α-Al2O3 [R-3c], La on Al's site, charge +2, spin 1, about C1 symmetry by DFT-HSE06 => integrated spin density summed over all Al sites -0.03 electrons, integrated spin density summed over all La sites 0.05 electrons, integrated spin density summed over all O sites 1.98 electrons